DFT results

DFT (r2SCAN) gives CoRu3 in P-3m1 a shear modulus of 159 GPa and an E of 404 GPa.